Computed values

DFT-HSE06 predicts that the Ga–Mo complex (Ga_In–Mo_In) in bixbyite indium oxide (#206) (minimum-energy configuration at every charge state) (remark: the supercell may bias an open shell's anisotropy; its two charges lie on unlike sites or axes; a charge isn't stable at this strain; not checked against measurements) has an ε(+2/+1) − E_VBM at +2% (001) biaxial strain, lowest-energy orientation of 2.483 eV.

DFT-HSE06 gives a Zn vacancy (V_Zn) in zinc telluride (minimum-energy configuration at every charge state) (remark: the spin is unsure; a charge isn't stable at this strain; not checked against measurements) an ε(0/-1) − E_VBM at +2% (001) biaxial strain, lowest-energy orientation of 0.417 eV.